La3AuO6 [P2/m] | r²SCAN shifted to the HSE06 gap | long-wavelength index of refraction: 2.13 | optical permittivity ε_opt: 4.56 | refractive index at 589 nm: 2.19 | birefringence Δn at long wavelengths: 0.216 | 589 nm birefringence: 0.250 | Abbe coefficient: 27
C8H6ClF3N2O4 [P-1] | r²SCAN+rVV10 shifted to the HSE06 gap | long-wavelength index of refraction: 1.69 | optical permittivity ε_opt: 2.87 | refractive index at 589 nm: 1.74 | birefringence Δn at long wavelengths: 0.339 | 589 nm birefringence: 0.396 | Abbe coefficient: 22
Ce3NbO7 [Cmcm] | r²SCAN+U shifted to the HSE06 gap | long-wavelength index of refraction: 2.10 | optical permittivity ε_opt: 4.41 | refractive index at 589 nm: 2.24 | birefringence Δn at long wavelengths: 0.028 | 589 nm birefringence: 0.075 | direct absorption edge (α = 1 μm⁻¹): 2.08 eV
NaCuInCl6 [C2] | r²SCAN+rVV10 shifted to the HSE06 gap | long-wavelength index of refraction: 1.78 | optical permittivity ε_opt: 3.18 | refractive index at 589 nm: 1.82 | birefringence Δn at long wavelengths: 0.122 | 589 nm birefringence: 0.149 | Abbe coefficient: 24
Rb2AgBrF8 [Immm] | r²SCAN shifted to the HSE06 gap | long-wavelength index of refraction: 1.67 | optical permittivity ε_opt: 2.79 | refractive index at 589 nm: 1.70 | birefringence Δn at long wavelengths: 0.362 | 589 nm birefringence: 0.403 | Abbe coefficient: 27
Ag2TeF6 [P42/mnm] | r²SCAN shifted to the HSE06 gap | long-wavelength index of refraction: 1.74 | optical permittivity ε_opt: 3.01 | refractive index at 589 nm: 1.78 | birefringence Δn at long wavelengths: 0.028 | 589 nm birefringence: 0.027 | Abbe coefficient: 20
C14H12N4O3 [P-1] | r²SCAN+rVV10 shifted to the HSE06 gap | long-wavelength index of refraction: 1.81 | optical permittivity ε_opt: 3.27 | refractive index at 589 nm: 1.86 | birefringence Δn at long wavelengths: 0.441 | 589 nm birefringence: 0.512 | Abbe coefficient: 19
C10H14ClN3O2 [Cc] | r²SCAN+rVV10 shifted to the HSE06 gap | long-wavelength index of refraction: 1.81 | optical permittivity ε_opt: 3.27 | refractive index at 589 nm: 1.88 | birefringence Δn at long wavelengths: 0.483 | 589 nm birefringence: 0.588 | Abbe coefficient: 14
Cs2CeSe2I2 [I4/mmm] | r²SCAN+rVV10 shifted to the HSE06 gap | long-wavelength index of refraction: 2.35 | optical permittivity ε_opt: 5.52 | refractive index at 589 nm: 3.28 | birefringence Δn at long wavelengths: 0.457 | 589 nm birefringence: 0.772 | direct absorption edge (α = 1 μm⁻¹): 1.09 eV
C9H8N2O6 [P-1] | r²SCAN+rVV10 shifted to the HSE06 gap | long-wavelength index of refraction: 1.81 | optical permittivity ε_opt: 3.26 | refractive index at 589 nm: 1.89 | birefringence Δn at long wavelengths: 0.427 | 589 nm birefringence: 0.532 | Abbe coefficient: 11
GaSe [C2/m] | r²SCAN+rVV10 shifted to the HSE06 gap | long-wavelength index of refraction: 2.70 | optical permittivity ε_opt: 7.31 | refractive index at 589 nm: 2.98 | birefringence Δn at long wavelengths: 0.270 | 589 nm birefringence: 0.464 | direct absorption edge (α = 1 μm⁻¹): 2.27 eV; vs experiment: GaSe (hexagonal, P-6m2): size of the birefringence = 0.34 (approximate); GaSe (phase not stated): refractive index = 3 (at 514 nm, coarsely rounded value), electronic permittivity = 7.443 (high frequency)
Ba2Ti3S8 [C2/m] | r²SCAN+rVV10 shifted to the HSE06 gap | long-wavelength index of refraction: 2.83 | optical permittivity ε_opt: 8.03 | refractive index at 589 nm: 3.52 | birefringence Δn at long wavelengths: 0.304 | 589 nm birefringence: 0.911 | direct absorption edge (α = 1 μm⁻¹): 1.62 eV
Na3OsCl8 [C222] | r²SCAN+rVV10 shifted to the HSE06 gap | long-wavelength index of refraction: 2.19 | optical permittivity ε_opt: 4.78 | refractive index at 589 nm: 1.90 | birefringence Δn at long wavelengths: 0.324 | 589 nm birefringence: 0.848 | direct absorption edge (α = 1 μm⁻¹): 0.74 eV
Cs2Bi2SnS6 [C2/m] | r²SCAN shifted to the HSE06 gap + spin-orbit coupling | long-wavelength index of refraction: 2.67 | optical permittivity ε_opt: 7.11 | refractive index at 589 nm: 3.19 | birefringence Δn at long wavelengths: 0.285 | 589 nm birefringence: 0.613 | direct absorption edge (α = 1 μm⁻¹): 2.12 eV
patrónite (VS4) | r²SCAN+rVV10 shifted to the HSE06 gap | long-wavelength index of refraction: 2.54 | optical permittivity ε_opt: 6.45 | refractive index at 589 nm: 2.72 | birefringence Δn at long wavelengths: 0.240 | 589 nm birefringence: 0.366 | direct absorption edge (α = 1 μm⁻¹): 2.74 eV
K3Sb2(NO3)2F7 [C2/m] | r²SCAN shifted to the HSE06 gap | long-wavelength index of refraction: 1.62 | optical permittivity ε_opt: 2.62 | refractive index at 589 nm: 1.64 | birefringence Δn at long wavelengths: 0.165 | 589 nm birefringence: 0.183 | Abbe coefficient: 37